Computed values

r2SCAN meta-GGA run on Al3BN4 (010) (Cm) finished: ionization potential = 5.5 eV
r2SCAN+rVV10 run on Sb2TeBr (0001) (R-3m) finished: ionization potential = 4.2 eV
r2SCAN+rVV10 run on ZrSiTe4 (010) (Cmc21) finished: ionization potential = 4.9 eV
r2SCAN meta-GGA run on margarosanite (PbCa2Si3O9), (001) slab finished: ionization potential = 6.7 eV